Rb3Cl2Br (space group #187) was studied in GW (G₀W₀@LDA), where its computed bandgap energy equals 6.8 eV.
NaCuS (space group P4/nmm) (+3% biaxial strain in the (001) plane) was studied in PET-MAD-S 1.6 (machine-learned potential) (remark: without LO-TO splitting), where its maximum zone-center phonon frequency (no LO-TO splitting) equals 255 cm⁻¹.